Simulation summary

[HISS] Ga₂GeBi in I4̄2d: near-Fermi-level density of states (DOS, window half-width ≈ 0.4 eV) = 0.429 states/eV per atom
[r²SCAN] Ni₃GeSi in P6̄m2, (112̄0) face, 7.6 Å film: mean nearest-neighbour distance = 2.302 Å, slab thickness between the outermost nuclei = 6.014 Å, shortest interatomic distance = 2.160 Å
[AM05] M-type lutetium tantalate in C2/c, indium atom occupying a lutetium lattice site, 1 in 4 (remark: doubtful: it includes the strain energy of another functional's geometry): substitution energy E_sub = 5.74 eV
[WC] LaCo in R3̄m, gold atom occupying a cobalt lattice site, 1 in 14: near-Fermi-level density of states (DOS, window half-width ≈ 0.4 eV) = 1.491 states/eV per atom
[PET-OMat-S (machine-learned potential)] MgHfZrZn in P4mm, (110) face, 6.5 Å film: surface formation energy = 1.36 J m-2
[HSE06] Ti₂GaC in R3m, (112̄0) face, 9.1 Å film: near-Fermi-level density of states (DOS, window half-width ≈ 0.2 eV) = 0.473 states/eV per atom
[PBEsol] BaP₂O₄H₄ in Ccce, chlorine atom occupying an oxygen lattice site, 1 in 16: net μ_spin per cell = 1 μ_B, largest atomic spin magnetic moment = 0.573 μ_B
[PBEsol] Zn₂Al₇ in P3̄1m: calculated bandgap energy = 0.00 eV
[BLYP] Sc₂ZrAl₆ in P6/mmm, neutral aluminum on the zirconium site, 54-atom cell: near-Fermi-level density of states (DOS, window half-width ≈ 0.4 eV) = 0.376 states/eV per atom
[r²SCAN] CoAu₈ in I4/mmm, (100) face, 4.3 Å film (remark: not the ground state): work function φ = 5.17 eV
[HSE06] Ga5AlAs6 in P31m, neutral As vacancy (site 1 of 3), 36-atom cell: calculated largest eigenvalue gap in the neighborhood of the Fermi level = 0.777 eV, calculated energy separation between the highest filled and lowest empty states = 0.000 eV
[HSE06] CrB-type niobium monoboride, chlorine atom occupying a boron lattice site, 1 in 14: substitution energy E_sub = 5.87 eV
[LDA] Sr4Cu2Al3 in C2/m, (010) surface, 4.0 Å film: work function φ = 1.84 eV
[r²SCAN+D3(BJ)] Hf₂Pt₂Se₅Te₃ in Pm: near-Fermi-level density of states (DOS, window half-width ≈ 0.4 eV) = 0.197 states/eV per atom
[HSE06] TiIrSi in Pnma (remark: doubtful: the average over energy may be far from the value at the Fermi level itself, and can even change the other way): near-Fermi-level density of states (DOS, window half-width ≈ 0.4 eV) = 0.488 states/eV per atom
[SOGGA] Sc2CoGa in Fm-3m, (110) surface, 6.8 Å film (remark: not the ground state): magnetic moment = 0.09 μB per atom
[TM] L12 titanium trialuminide, lead atom occupying an aluminum lattice site, 1 in 24: near-Fermi-level density of states (DOS, window half-width ≈ 0.4 eV) = 0.575 states/eV per atom
[r²SCAN] NaLiH₂Se₂ in Pnn2: direction-averaged hole mass m_h (harmonic mean) = 1.040 m_0, maximum zone-centre vibrational frequency of the computational cell = 2397 cm^-1
[AM05] InGa₃PAs₃ in R3m, (112̄0) face, 4.0 Å film (remark: doubtful: it includes the strain energy of another functional's geometry): surface formation energy = 0.46 J m-2
[TM] Hf3Ta2Ga3 in P-31m, neutral Hf vacancy, 48-atom cell, from the pure elements (remark: doubtful: it includes the strain energy of another functional's geometry): ΔE_f = 4.79 eV
[r²SCAN] Li₂Cu₂TiS₄ in I4̄2m, (001) face, 5.6 Å film: ionization potential (IP) = 3.91 eV
[PBEsol+DMFT] WRh in P4/mmm, (110) face, 11.6 Å film: largest screened d-shell local moment in the paramagnetic phase = 0.066 μ_B, max. instantaneous d moment = 1.275 μ_B, quasiparticle mass enhancement = 1.055
[MS2] Cu₂HfSe₂S in P2₁/m (remark: doubtful: it includes the strain energy of another functional's geometry): E_f = -0.76 eV per atom
[r²SCAN] K₃Au₃As₂ in R3̄m, lead atom occupying a gold lattice site, 1 in 12: substitution energy E_sub = 1.83 eV
[PET-OMAD-S (machine-learned potential)] Mg₂Cd₂ZnS₃Se₂ in Cm: bulk elastic modulus = 56 GPa
[r²SCAN+rVV10] stannite Cu₂HgGeS₄ in I4̄2m, palladium atom occupying a mercury lattice site, 1 in 4 (remark: doubtful: the moment doesn't fit the electron count, so bands are partly filled on this k-mesh): net μ_spin per cell = 1.185 μ_B, largest atomic spin magnetic moment = 0.418 μ_B
[rev-vdW-DF2] SrMo₂Si₂C in P4/mmm, neutral hydrogen at an interstitial site, 24-atom cell: near-Fermi-level density of states (DOS, window half-width ≈ 0.4 eV) = 0.478 states/eV per atom
[r²SCAN] TiVAs in P4/nmm, (100) face, 7.1 Å film: surface formation energy = 2.07 J m-2
[LDA] BaCoAuP in P4/nmm: near-Fermi-level density of states (DOS, window half-width ≈ 0.2 eV) = 0.724 states/eV per atom, spin polarisation near the Fermi level = 12.06 %, largest atomic spin magnetic moment = 0.327 μ_B
[vdW-DF-cx] SrTiF₅ in C2/c: largest atomic spin magnetic moment = 0.918 μ_B
[r²SCAN] BaPtSi₃ in I4mm, neutral silicon vacancy defect (5-fold site), 25-atom cell: average outward displacement of the defect's nearest neighbors = 0.370 Å, largest host-atom relaxation distance = 0.391 Å
[LDA] Sr₃SiCl₂ in C2/m, tellurium atom occupying a chlorine lattice site, 1 in 10 (remark: doubtful: it includes the strain energy of another functional's geometry): substitution energy E_sub = 1.04 eV